Computed values

When an O atom (of a hydroxyl; neighbours In at 2.17 Å (which has 6 O), In at 2.18 Å (6 O), Zn at 2.19 Å (4 O); H at 0.970 Å; 0.97 Å from the defect) at an O vacancy holding two H (charge +2; as one H on metal and a hydroxyl; the missing O was bonded to 1 In and 3 Zn; nearest metals Zn at 1.7 Å, In at 1.9 Å, Zn at 2.2 Å, Zn at 2.7 Å and In at 3.3 Å) in indium zinc oxide (amorphous, 1 In per 2 Zn) is calculated with r2SCAN meta-GGA (remark: such values missed their lab check; a learned potential made the glass), the ¹⁷O C_Q is -5.83 MHz and the EFG asymmetry parameter η is 0.41.
When an In atom (neighbours O at 2.04, 2.07, 2.09, 2.26 and 2.29 Å; nearest metal Ga at 3.09 Å; 2.31 Å from the defect) at an O vacancy (charge +2; the missing O was bonded to 2 In and 2 Ga; nearest metals Ga at 2.3 Å, In at 2.3 Å, Ga at 2.4 Å, In at 2.6 Å and Ga at 3.4 Å) in indium gallium oxide (amorphous, 3 In per 1 Ga) is calculated with LAK ΔSCF on r²SCAN geometries (remark: not checked against measurements; a learned potential made the glass; includes a lasting rearrangement of the glass; without the cell's charged background, about 0.2 eV higher per unit of positive charge), the In 3d binding energy relative to the average for indium in the defect-free film is 0.43 eV.